r2SCAN-D4//ωB97X-D3(BJ) gives dissociative ionization of gaseous V(OH)$_2$ to V(OH)⁺ + OH + 2e⁻ by electron impact (remark: not checked against measurements) a thermochemical threshold at 0 K of 12.00 eV.

r2SCAN+rVV10 predicts that polar orthorhombic (Pca21) Hf$_{0.5}$Zr$_{0.5}$O$_2$ with Ba on 3.12% of the cation sites and compensating vacancies on 1.56% of the O sites ((001) film, equibiaxial strain +2%, one SQS realization, cell contents Zr$_{16}$Hf$_{15}$BaO$_{63}$) has a cell volume normalized per cation site of 34.81 Å3, an avg. polar displacement of anions vs. ideal fluorite lattice sites of 0.263 Å and a mean of the two in-plane normal stresses (positive in tension) of 7.7 GPa.

r2SCAN-D4//PBE0-D3(BJ) gives the gas-phase reaction GeMe3(tBu) → GeHMe3 + Me2C=CH2 (remark: not checked against measurements) an enthalpy of reaction at 298 K of 93.4 kJ/mol.

HSE06 on r2SCAN geometries predicts that a Zn atom (bonded to 4 O; 2.73 Å from the defect) at an O vacancy (charge 0; the missing O was bonded to 3 In and 1 Zn; nearest metals In at 2.0 Å, In at 2.0 Å, In at 2.7 Å, Zn at 2.7 Å and Zn at 2.9 Å) in amorphous oxide of In and Zn in the atomic ratio 1:3 (remark: such values missed their lab check; a learned potential made the glass; it may ionize in a larger cell; the sign means little, as η is near 1) has a C_Q(⁶⁷Zn) of -25.1 MHz.